[HSEsol] orthorhombic ZnNiY2Si2 (#25), external pressure of 5 GPa (remark: doubtful: the cell's symmetry or starting geometry may have kept it from a lower structure): density of states within about 0.2 eV of the Fermi energy = 0.420 states/eV per atom
[vdW-DF-cx] tetragonal SnCu2Ni2 (#107): density of states within about 0.2 eV of the Fermi energy = 0.613 states/eV per atom
[LDA] tetragonal Zr2Si2TeSe (#99), +2% (110) biaxial strain, out-of-plane dimension fixed: density of states within about 0.2 eV of the Fermi energy = 0.187 states/eV per atom
[SG4] tetragonal SnScMg2 (#123), +2.4% (001) biaxial strain, out-of-plane dimension fixed: density of states within about 0.2 eV of the Fermi energy = 0.394 states/eV per atom, avg. Fermi velocity vF = 6.243 10⁵ m/s, total energy per atom referenced to zero strain = 11.41 meV atom⁻¹, ⟨σ∥⟩ (tension positive) = 3.409 GPa